Computed values

When the gas-phase dissociative electron attachment e⁻ + AlCl(OH)2 → Al(OH)2 + Cl⁻ is calculated with PBE0-D3(BJ)//ωB97X-D3(BJ) (remark: not checked against measurements), the thermochemical threshold energy at 0 K is 1.44 eV.
We ran r2SCAN-D4//ωB97X-D3(BJ) on the gas-phase ion-pair formation e⁻ + InMe3(PH3) → InMe3⁻ + PH3⁺ + e⁻ (remark: not checked against measurements) and found that its thermochemical threshold energy at 0 K is 9.65 eV.
When the gas-phase dissociative ionization e⁻ + NbFCl3 → NbFCl2⁺ + Cl + 2 e⁻ is calculated with B2GP-PLYP-D3(BJ)//ωB97X-D3(BJ) (remark: not checked against measurements), the thermochemical threshold energy at 0 K is 12.22 eV.
When the fragmentation of gaseous Ga(NH₃) into Ga⁻ and NH₃ upon electron attachment is calculated with PBE0-D3(BJ)//ωB97X-D3(BJ) (remark: not checked against measurements; an atom's spin-orbit lowering may be too small), the thermochemical threshold energy at 0 K is 0.07 eV.
We ran r2SCAN-D4//ωB97X-D3(BJ) on the gas-phase dissociative electron attachment e⁻ + As(O)H2 → AsH2 + O⁻ (remark: not checked against measurements) and found that its thermochemical threshold energy at 0 K is 1.99 eV.
We ran ωB97M-V//ωB97X-D3(BJ) on the gas-phase dissociative electron attachment e⁻ + Ti(MeCp)I3 → Ti(MeCp)I2 + I⁻ (remark: not checked against measurements; far from the other functionals) and found that its thermochemical threshold energy at 0 K is -1.01 eV.
When the gas-phase dissociative ionization e⁻ + GeCl3(OCH2CF3) → GeCl3⁺ + OCH2CF3 + 2 e⁻ is calculated with r2SCAN-D4//ωB97X-D3(BJ) (remark: not checked against measurements), the thermochemical threshold energy at 0 K is 11.96 eV.
When the gas-phase electron–IrCl₃(OH) collision process yielding the IrCl₂(OH)⁺ fragment ion, a neutral Cl atom and 2 free electrons is calculated with PBE0-D3(BJ)//ωB97X-D3(BJ) (remark: not checked against measurements), the thermochemical threshold energy at 0 K is 11.53 eV.